Calculated properties

1. PtNiSi2 (Pmc21): DFT-PBE near-Fermi-level density of states (DOS, window half-width ≈ 0.4 eV) 0.250 states/eV per atom
2. ordered NiP0.5As0.5 (C2/m), neutral point defect As_P, supercell of 32 atoms: DFT-PBEsol near-Fermi-level density of states (DOS, window half-width ≈ 0.4 eV) 0.493 states/eV per atom
3. ordered HfS0.5Se0.5Te (Cm): DFT-PBE near-Fermi-level density of states (DOS, window half-width ≈ 0.4 eV) 0.196 states/eV per atom
4. θ-Al2Cu (I4/mcm), neutral point defect N_i, supercell of 24 atoms: vdW-DF-C09 near-Fermi-level density of states (DOS, window half-width ≈ 0.4 eV) 0.309 states/eV per atom
5. ZrTi2N3 (P-3m1), neutral point defect Vac_N (next to 3 Ti and 3 Zr), supercell of 24 atoms: DFT-PBEsol near-Fermi-level density of states (DOS, window half-width ≈ 0.4 eV) 0.409 states/eV per atom
6. ordered Ta0.5Nb0.5Co3 (P4/mmm), neutral point defect Vac_Nb, supercell of 32 atoms: DFT-PBE near-Fermi-level density of states (DOS, window half-width ≈ 0.4 eV) 1.053 states/eV per atom, spin polarization around the Fermi energy -58.15 %, total spin moment per cell 18.5 μ_B, largest local magnetic moment (spin contribution) 1.125 μ_B
7. Ti3Co3GeSi2 (P31m), neutral point defect Ge_Si, supercell of 27 atoms: DFT (LDA) near-Fermi-level density of states (DOS, window half-width ≈ 0.4 eV) 0.747 states/eV per atom
8. Si4Ge3C (P-43m): GFN1-xTB (tight binding) near-Fermi-level density of states (DOS, window half-width ≈ 0.4 eV) 0.155 states/eV per atom
9. W3GeSi5 (Fmm2), neutral point defect Vac_Si (next to 1 Ge, 4 Si and 5 W), supercell of 27 atoms: DFT-PBEsol near-Fermi-level density of states (DOS, window half-width ≈ 0.4 eV) 0.335 states/eV per atom
10. ordered PtNiSi0.5Ge1.5 (Pm), point defect Pb_Pt (next to 5 Ge, 4 Ni and 1 Si), substitution level 1/8: AM05 near-Fermi-level density of states (DOS, window half-width ≈ 0.4 eV) 0.397 states/eV per atom
11. HfZr3NbN5 (Cm), neutral point defect Vac_N (next to 1 Hf and 5 Zr), supercell of 30 atoms: LAK near-Fermi-level density of states (DOS, window half-width ≈ 0.4 eV) 0.344 states/eV per atom
12. ZrSi2 (P21/m): DFT (r2SCAN) near-Fermi-level density of states (DOS, window half-width ≈ 0.4 eV) 0.219 states/eV per atom
13. NbWMo (P3m1), point defect Ag_Mo, x_Ag = 16.7%: vdW-DF near-Fermi-level density of states (DOS, window half-width ≈ 0.4 eV) 0.676 states/eV per atom
14. MoSi (P213), point defect Ga_Si, x_Ga = 12.5%: DFT (r2SCAN) (remark: doubtful: the average over energy may be far from the value at the Fermi level itself, and can even change the other way) near-Fermi-level density of states (DOS, window half-width ≈ 0.4 eV) 0.589 states/eV per atom
15. Pb2TiTaO6 (P4/mmm), neutral point defect Ti_i, supercell of 30 atoms: DFT-PBE near-Fermi-level density of states (DOS, window half-width ≈ 0.4 eV) 0.358 states/eV per atom
16. ordered TiTaSi1.5Ge0.5 (Pm), point defect As_Ge, substitution level 1/4: DFT (r2SCAN) near-Fermi-level density of states (DOS, window half-width ≈ 0.4 eV) 0.507 states/eV per atom
17. Hf2CoNi2PtSi4 (Cm): DFT-PBEsol near-Fermi-level density of states (DOS, window half-width ≈ 0.4 eV) 0.579 states/eV per atom, spin polarization around the Fermi energy -2.19 %, largest local magnetic moment (spin contribution) 0.227 μ_B, mixing energy relative to Hf2CoNi3Si4 and Hf2CoPt3Si4 in the Cm structure -0.849 meV/atom
18. GeGa2Sb2Te7 (P3m1): DFT (r2SCAN) near-Fermi-level density of states (DOS, window half-width ≈ 0.4 eV) 0.353 states/eV per atom
19. TiTaSi4 (F222), neutral Si-on-Ta antisite, 48-atom cell: DFT (r2SCAN) near-Fermi-level density of states (DOS, window half-width ≈ 0.4 eV) 0.324 states/eV per atom
20. ordered Hf1.5Zr0.5Mo0.5W0.5N3 (R3): DFT-PBEsol near-Fermi-level density of states (DOS, window half-width ≈ 0.4 eV) 0.399 states/eV per atom
21. TiNbO4 (I-4m2), Zr substituting for Ti, 1 in 5: AM05 (remark: doubtful) near-Fermi-level density of states (DOS, window half-width ≈ 0.4 eV) 0.508 states/eV per atom
22. Ti2HfCN2 (P3m1), point defect P_N (next to 3 Hf and 3 Ti), x_P = 12.5%: DFT-PBE near-Fermi-level density of states (DOS, window half-width ≈ 0.4 eV) 0.343 states/eV per atom
23. bcc iron (Im-3m), point defect Ag_Fe, substitution level 1/32: TPSS near-Fermi-level density of states (DOS, window half-width ≈ 0.4 eV) 1.044 states/eV per atom, spin polarization around the Fermi energy -0.38 %, largest local magnetic moment (spin contribution) 2.462 μ_B
24. ordered Hf0.5Zr0.5N (Pmma), point defect Pb_Hf, x_Pb = 25%: revPBE near-Fermi-level density of states (DOS, window half-width ≈ 0.4 eV) 0.303 states/eV per atom
25. NbMoS4, Bi substituting for Mo in a sheet, under -1% of biaxial strain in its plane, 25% Bi: revPBE near-Fermi-level density of states (DOS, window half-width ≈ 0.4 eV) 0.358 states/eV per atom
26. A15 trimolybdenum silicide, point defect As_Si, substitution level 1/8: DFT-PBE near-Fermi-level density of states (DOS, window half-width ≈ 0.4 eV) 0.492 states/eV per atom
27. TiTaSiGe (Pmm2), neutral point defect Ti_Ta, supercell of 32 atoms: DFT-PBE near-Fermi-level density of states (DOS, window half-width ≈ 0.4 eV) 0.529 states/eV per atom
28. Y2BiO2 (I4/mmm), point defect S_O, x_S = 25%: DFT-PBE near-Fermi-level density of states (DOS, window half-width ≈ 0.4 eV) 0.172 states/eV per atom
29. NbInN2 (P4/mmm): DFT (r2SCAN) near-Fermi-level density of states (DOS, window half-width ≈ 0.4 eV) 0.437 states/eV per atom
30. ordered Ta0.4Nb0.6N (Amm2), point defect C_N (site 1 of 3), x_C = 20%: vdW-DF-C09 (remark: doubtful) near-Fermi-level density of states (DOS, window half-width ≈ 0.4 eV) 0.311 states/eV per atom
31. V3S4 (trivanadium tetrasulfide) (P63/m): DFT (r2SCAN) near-Fermi-level density of states (DOS, window half-width ≈ 0.4 eV) 0.495 states/eV per atom
32. LaAl2Ge2 (P-3m1), neutral point defect Ge_i, -1.5% biaxial strain in the (0001) plane, 45-atom supercell: DFT-PBEsol near-Fermi-level density of states (DOS, window half-width ≈ 0.4 eV) 0.379 states/eV per atom